Simulation summary

## KLiSi₂O₅ in P2₁, #4
r2SCAN results
calculated E_gap: 5.5 eV